Calculations on a neutral Zr vacancy defect (Vac_Zr) (next to 2 Ge and 2 P) in monoclinic GeP2Zr4 (P2_1/m, monoclinic) (28-site supercell) with r2SCAN+rVV10 yield a density of states within about 0.4 eV of the Fermi level of 0.506 states/eV per atom.

With LDA, we obtain for orthorhombic Ca2Cu4MgSi3 (C222, orthorhombic) a density of states within about 0.4 eV of the Fermi level of 0.405 states/eV per atom.

Calculations on W-site Hf (Hf_W) in beta-O3W (Pbcn, orthorhombic) (on 1 of 8 sublattice sites) with r2SCAN yield a calculated gap between filled and empty levels of 0.000 eV.

Calculations on the (110) surface of K2Se5 (C2/m) (12.3 Å film) with TM (remark: doubtful: it includes the strain energy of another functional's geometry) yield a surface energy of 0.22 J/m².

With PBEsol, we obtain for Zn-site Ga (Ga_Zn) in tetragonal As4In2SnZn (I-42m, tetragonal) (on 1 of 4 sublattice sites) (remark: doubtful) a substitution energy of 0.23 eV.

With PBEsol, we obtain for hexagonal La2P2PdPt (P-6m2, hexagonal) a density of states within about 0.4 eV of the Fermi level of 0.396 states/eV per atom.

With MS-B86bl, we obtain for Mn-site Fe (Fe_Mn) in B2 MnPd (on 1 of 16 sublattice sites) a density of states within about 0.4 eV of the Fermi level of 0.552 states/eV per atom, a spin polarisation near the Fermi level of 8.57 % and a largest spin moment on one atom of 4.148 μB.

Calculations on the (001) surface of TeSe (P212121) (5.6 Å film) with PBEsol yield an ionization energy of 4.58 eV.